Computed values

According to hybrid DFT (HSE06), Ba4CuAu3 (P-6m2, no. 187) has a mean atomic volume of 40.8 A^3/atom.
At the DFT (r2SCAN) level, BaSrTe2O8 (R-3) shows an enthalpy of formation of -1.76 eV atom⁻¹.
At the PET-OMAD-S (machine-learned potential) level, Al3Au2Zn (P4/mmm) shows a mean atomic volume of 16.0 A^3/atom.
At the DFT-LDA level, Sn3BiSbSe6 (P312) shows a mean atomic volume of 27.6 A^3/atom.
At the DFT (r2SCAN) level, Cs2SeF2Cl4 (I4/mmm) (+0.75% uniaxial strain along [110]) shows an energy difference ΔE with respect to the unstrained lattice of 0.066 meV atom⁻¹ and a longitudinal stress in uniaxial tension (+) or compression (−) of 0.096 GPa.
At the DFT (PBEsol) level, Na2HgBr4 (Cmmm, no. 65) shows a calculated band-gap energy of 1.94 eV.
According to PET-OMAD-S (machine-learned potential), ZrNbCu2Si4 (P4mm, no. 99) has a softest optical mode frequency at q = 0 (negative if unstable) of 136.1 cm^-1.
According to optB88-vdW, KIrTe2 (P-3m1, no. 164) has a calculated minimum direct band gap of 0.993 eV.
According to DFT (r2SCAN), Cu4ZrS4 (I-42m) has a mean atomic volume of 18.3 A^3/atom.
At the Stillinger-Weber (force field) level, Cd5S3SeTe (R3m, no. 160) shows a mean atomic volume of 27.0 A^3/atom.
According to DFT (PBEsol), B2NP (P3m1) (+3% biaxial strain in the (10-10) plane) has a softest optical mode frequency at q = 0 (negative if unstable) of 276.8 cm^-1.
According to GAM, ZrAuIn (F-43m, no. 216) has an enthalpy of formation of 0.09 eV atom⁻¹.